Mo(110), with half a layer of O in threefold hollows (2×1), C atom (in C8H10O2Ru; bonded to O and Ru) of reacted tricarbonyl(2,3-dimethylbutadiene)ruthenium (split into C8H10O2Ru (on Mo and O) and CO (on Mo)), coverage 0.89 per nm²; r²SCAN+rVV10 (remark: other products may be lower); C–O bond length 1.15 Å; C–Ru bond length 1.86 Å; vertical distance above the highest heavy atom of the adsorbate-free surface 2.1 Å